At the PBEsol+DMFT level, TiAlAgSe4 (No. 82) shows a maximum long-time d-shell magnetic moment in the paramagnetic phase of 0.051 μB and a maximum equal-time d-shell moment of 1.484 μB.